Calculated properties

potassium ad-atom on a free-standing single sheet of hexagonal BN was studied in dielectric-dependent range-separated hybrid r²SCAN (remark: such values missed their lab check), where its (+/0) level relative to the valence band maximum equals 4.55 eV and its vacuum-aligned ε(+1/0) equals -3.29 eV. Mo interstitial in hydrogenated amorphous silicon carbonitride (a-SiCN:H, 39 at.% H) (averaged over cells with only the lowest-energy site of each counted) was studied in DD-PBE0 on r²SCAN geometries (remark: not checked against measurements; the glass is a bond-switching model), where its (3+/2+) level relative to the valence band maximum equals 0.74 eV, its (2+/+) level relative to the valence band maximum equals 1.64 eV and its (+/0) level relative to the valence band maximum equals 2.40 eV. Substitutional Sr on the In site in cubic indium(III) phosphide [F-43m] was studied in DD-RSH-CAM (remark: a charge may not be stable; this method missed its lab check), where its (+/0) level relative to the valence band maximum equals 0.30 eV, its (+/0) level's depth below the conduction band minimum equals 1.15 eV, its (0/−) level relative to the valence band maximum equals 0.36 eV and its (0/−) level's depth below the conduction band minimum equals 1.09 eV. Within rev-vdW-DF2, H-for-Se substitution in a freestanding 1T-phase HfSe2 monolayer (remark: a shallow level, mostly set by the cell's size; depends on the cell's size; such values missed their lab check) is found to have a (+/0) level relative to the valence band maximum of 0.39 eV, a (+/0) level's depth below the conduction band minimum of 0.18 eV and a vacuum-aligned ε(+1/0) of -5.31 eV. Sn on S's site in 2H-WS2 [P63/mmc] was studied in hybrid DFT (HSE06), where its (0/−) level relative to the valence band maximum equals 0.63 eV, its (0/−) level's depth below the conduction band minimum equals 0.96 eV, its (−/2−) level relative to the valence band maximum equals 1.12 eV and its (−/2−) level's depth below the conduction band minimum equals 0.47 eV. A complex of an interstitial H atom and substitutional Mg on the Si site in quartz (silicon dioxide) [P3_221] (spin magnetic moments of 1 and 0 μB in charge states -2 and -3, respectively) was studied in DD-r²SCAN (remark: one charge is never the lowest (negative U); the pair isn't bound at some charges; an unsure charge correction), where its (2−/3−) level relative to the valence band maximum equals 8.19 eV and its (2−/3−) level's depth below the conduction band minimum equals 2.39 eV. Within DD-RSH-CAM, Cd on Ga's site in beta-Ga2O3 [C2/m] (on the 4i site with 6 O neighbours at a mean 2.00 Å) (remark: may be too shallow; the host's gap may be too wide; this method missed its lab check) is found to have a (0/−) level relative to the valence band maximum of 2.13 eV and a (0/−) level's depth below the conduction band minimum of 3.61 eV. Within hybrid DFT (HSE06), a vacancy of Se in unsupported monolayer GeSe in the puckered phase (remark: such values missed their lab check) is found to have a (+/0) level relative to the valence band maximum of 0.15 eV, a (+/0) level's depth below the conduction band minimum of 1.76 eV, a vacuum-aligned ε(+1/0) of -4.97 eV, a (0/−) level relative to the valence band maximum of 1.31 eV, a (0/−) level's depth below the conduction band minimum of 0.60 eV and a vacuum-aligned ε(0/-1) of -3.81 eV. Within rev-vdW-DF2, Cr_W–H_ad complex in free-standing monolayer 2H-WSe2 (remark: the same atoms are lower as another defect; such values missed their lab check) is found to have a (−/2−) level relative to the valence band maximum of 2.37 eV, a (−/2−) level's depth below the conduction band minimum of -0.77 eV and a vacuum-aligned ε(-1/-2) of -2.94 eV. Within DD-RSH-CAM, substitutional Fe on the Ge site in zinc-blende GeSi [F-43m] (remark: may be too deep; less sure for a partly filled d or f shell; a less sure level; this method missed its lab check) is found to have a (0/−) level relative to the valence band maximum of 0.71 eV and a (0/−) level's depth below the conduction band minimum of 0.30 eV. S-site I in free-standing 2H-MoS2 single layer was studied in r²SCAN+rVV10+SOC (remark: such values missed their lab check), where its (+/0) level relative to the valence band maximum equals 1.03 eV, its (+/0) level's depth below the conduction band minimum equals 0.70 eV, its vacuum-aligned ε(+1/0) equals -5.09 eV, its (0/−) level relative to the valence band maximum equals 1.89 eV, its (0/−) level's depth below the conduction band minimum equals -0.16 eV and its vacuum-aligned ε(0/-1) equals -4.23 eV. Within hybrid DFT (HSE06), substitutional Ru on the Ba site in tetragonal barium titanium oxide (remark: the perfect host is probably unstable at 0 K; less sure for a partly filled d or f shell; the host's gap is unsure) is found to have a (0/−) level relative to the valence band maximum of 2.82 eV and a (0/−) level's depth below the conduction band minimum of 0.55 eV. Within DFT (r2SCAN), a complex of an interstitial H atom and a vacancy on the O sublattice in IGZO (InGaZnO4) [P2/m] (ordered cation arrangement, at the O site with 1 Ga and 3 In nearest neighbours, mean distance 2.15 Å, net magnetization 0 μB in charge state +3 and 1 μB in charge state +2, metastable structure in charge state +2) (remark: one charge is never the lowest (negative U); the pair isn't bound at some charges; this method missed its lab check) is found to have a (3+/2+) level relative to the valence band maximum of 1.57 eV and a (3+/2+) level's depth below the conduction band minimum of 0.22 eV. B-for-S substitution in a freestanding 1T-phase HfS2 monolayer was studied in hybrid DFT (HSE06) (remark: depends on the cell's size; such values missed their lab check), where its (0/2−) level relative to the valence band maximum equals 2.19 eV, its (0/2−) level's depth below the conduction band minimum equals -0.01 eV and its vacuum-aligned ε(0/-2) equals -4.86 eV. Substitutional F on the Te site in zinc telluride (ZnTe) [F-43m] was studied in r²SCAN+rVV10 with HSE06 band edges (remark: spin-orbit coupling matters here, and is left out; this method missed its lab check), where its (+/−) level relative to the valence band maximum equals 1.27 eV and its (+/−) level's depth below the conduction band minimum equals 1.05 eV. a free-standing 1T-ZrS2 monolayer with one Zr atom replaced by vanadium was studied in r²SCAN+rVV10 (remark: such values missed their lab check), where its (2+/0) level relative to the valence band maximum equals -0.15 eV, its (2+/0) level's depth below the conduction band minimum equals 1.68 eV and its vacuum-aligned ε(+2/0) equals -6.95 eV. Substitutional Co on the Sn site in rutile stannic oxide was studied in DD-RSH-CAM (remark: less sure for a partly filled d or f shell; the carriers may be the host's own; a charge may not be stable; the host's gap may be too wide; this method missed its lab check), where its (3+/+) level relative to the valence band maximum equals 1.03 eV and its (3+/+) level's depth below the conduction band minimum equals 3.11 eV. Within hybrid DFT (HSE06), substitutional C on the As site in α-arsenic(III) telluride (4i Wyckoff site, 3 Te neighbours, mean distance 2.67 Å) (remark: a lower state may be missing; spin-orbit coupling matters here, and is left out; this method missed its lab check) is found to have a (+/0) level relative to the valence band maximum of 0.47 eV and a (+/0) level's depth below the conduction band minimum of 0.30 eV. Substitutional vanadium on the Ga site in zinc-blende gallium(III) arsenide (spin magnetic moments of 2 and 3 μB in charge states 0 and -1, respectively) was studied in DFT (r2SCAN) (remark: one charge would lose its carrier to a band; this method missed its lab check), where its (0/−) level relative to the valence band maximum equals 1.10 eV and its (0/−) level's depth below the conduction band minimum equals -0.14 eV. Within r²SCAN with HSE06 band edges + a polaron self-interaction correction, an interstitial Ni atom in tausonite (strontium titanium oxide) (remark: a lower state may be missing; less sure for a partly filled d or f shell; the host's gap is unsure) is found to have a (2+/+) level relative to the valence band maximum of 2.56 eV and a (2+/+) level's depth below the conduction band minimum of 0.77 eV. Substitutional B on the In site in bixbyite indium sesquioxide (24d Wyckoff site with 6 oxygen neighbors, average site–O distance 2.19 Å) was studied in r²SCAN with HSE06 band edges + a polaron self-interaction correction (remark: a charge may not be stable; the host's gap may be too narrow; the carriers probably lie mostly on the host's atoms), where its (+/0) level relative to the valence band maximum equals 1.08 eV and its (+/0) level's depth below the conduction band minimum equals 1.52 eV. Within r²SCAN+rVV10+SOC, C interstitial impurity inside a free-standing trigonal-prismatic (2H) MoTe2 monolayer (remark: such values missed their lab check) is found to have a (0/−) level relative to the valence band maximum of 1.47 eV, a (0/−) level's depth below the conduction band minimum of -0.43 eV, a vacuum-aligned ε(0/-1) of -3.48 eV, a (−/2−) level relative to the valence band maximum of 1.56 eV, a (−/2−) level's depth below the conduction band minimum of -0.52 eV and a vacuum-aligned ε(-1/-2) of -3.38 eV. Within DD-r²SCAN, a complex of a vacancy on the N sublattice and substitutional O on the N site in w-aluminum nitride (ground-state structure at each charge state q) (remark: its two charges lie on unlike sites or axes; not checked against measurements) is found to have a (0/−) level relative to the valence band maximum of 5.19 eV, a rate of change with pressure of ET − EV for the (0/-1) level of 13 meV/GPa and a ∂(E_CBM − ε(0/-1))/∂P of 31 meV/GPa. Within DD-r²SCAN, interstitial O in monoclinic ZrO2 [P21/c] (in its lowest form at each charge) (remark: not checked against measurements) is found to have a (0/2−) level relative to the valence band maximum of 2.81 eV, a rate of change with pressure of ET − EV for the (0/-2) level of -1 meV/GPa and a ∂(E_CBM − ε(0/-2))/∂P of 3 meV/GPa.